With PBEsol, we obtain for FeSi (P6/mmm) (remark: doubtful) a spin polarisation near the Fermi level of -61.55 %.
Calculations on InMnSn (P4/nmm) with LDA (remark: doubtful) yield a spin polarisation near the Fermi level of -33.96 %.
Calculations on CeAu2Cd (Fm-3m) with WC yield a spin polarisation near the Fermi level of 46.02 % and a maximum site-projected spin moment of 0.502 Bohr magnetons.
With WC, we obtain for TiCoGe (P-62m) (+2.4% equibiaxial strain in (0001)) a spin polarisation near the Fermi level of 11.59 % and a maximum site-projected spin moment of 0.416 Bohr magnetons.
Calculations on Ni₅Ag₃ (Cmmm) (using the Pd₅Ag₃ cell parameters) with r2SCAN yield a spin polarisation near the Fermi level of -69.10 %.
With r2SCAN, we obtain for Ba₂IrPdO₆ (Fm-3m) (using the Ba₂IrNiO₆ cell parameters) (remark: doubtful) a spin polarisation near the Fermi level of -44.71 % and a maximum site-projected spin moment of 1.328 Bohr magnetons.
With r2SCAN, we obtain for BaCrF₆ (R-3m) (under 8 GPa pressure) a spin polarisation near the Fermi level of 100 % and a maximum site-projected spin moment of 1.763 Bohr magnetons.
With PBEsol, we obtain for Hf₃VC₂N₂ (P4mm) (remark: doubtful: two programs disagree under PBEsol) a spin polarisation near the Fermi level of 21.18 % and a maximum site-projected spin moment of 0.339 Bohr magnetons.
Calculations on Ti₂CuPd₅ (I4/mmm) (-3.6% equibiaxial strain in (001)) with PBEsol yield a spin polarisation near the Fermi level of 42.58 %, a maximum site-projected spin moment of 0.374 Bohr magnetons, a strain energy Es of 34.43 meV/atom and a direction-averaged in-plane stress σip (positive for tension) of -11.71 GPa.
Calculations on NbMoSeTe₃ (P3m1) (+3% (0001) biaxial strain, out-of-plane dimension fixed) with r²SCAN+rVV10 yield a spin polarisation near the Fermi level of -63.41 %, a maximum site-projected spin moment of 0.625 Bohr magnetons, a strain energy Es of 21.72 meV/atom and a direction-averaged in-plane stress σip (positive for tension) of 4.302 GPa.
With r2SCAN, we obtain for LiInMn₂Sn₂ (Imma) (remark: doubtful) a spin polarisation near the Fermi level of -13.16 %.
With r²SCAN-L, we obtain for NiPt3 (Pm-3m) (on the lattice of TaPt3) (remark: doubtful) a spin polarisation near the Fermi level of -44.97 %.
Calculations on TiSTe (P-6m2) (on the lattice of MoSTe) with HSE06+D3(BJ) (remark: doubtful) yield a spin polarisation near the Fermi level of 57.09 % and a maximum site-projected spin moment of 0.889 Bohr magnetons.
Calculations on HfV₂C (Cmmm) (using the HfTi₂C cell parameters) with LAK yield a spin polarisation near the Fermi level of 24.96 % and a maximum site-projected spin moment of 0.423 Bohr magnetons.
With PBEsol, we obtain for LaEu₃Po₄ (Pm-3m) a spin polarisation near the Fermi level of 81.00 %, a Voigt–Reuss–Hill shear modulus of 22.86 GPa, a modulus of elasticity (Hill average) of 57.76 GPa, a maximum zone-centre phonon frequency ω_max of the modelled cell of 126.1 1/cm, a maximum site-projected spin moment of 6.885 Bohr magnetons and a ΔE_mix vs. Fm-3m EuPo and Fm-3m LaPo of 1.692 meV/atom.
With r2SCAN, we obtain for MnCoPtAu (Pmmm) (remark: not the ground state; doubtful: the run may have ended in a false, metastable or unconverged electronic or spin state) a spin polarisation near the Fermi level of -44.17 %.